{"compound": "HgZn5S3Se3", "space_group": "Pm", "system": "Cl substituting for S (next to 2 Hg and 2 Zn), 1 in 6", "method": "r²SCAN", "calculated largest Eg near the Fermi energy [eV]": 1.314, "calculated energy gap between occupied and unoccupied states [eV]": 0.000}
{"compound": "SiO2", "space_group": "No. 1", "method": "WC", "calculated largest Eg near the Fermi energy [eV]": 5.769, "calculated energy gap between occupied and unoccupied states [eV]": 5.769, "measured": "SiO2 (phase not stated): band gap = 9.0 eV (300 K)"}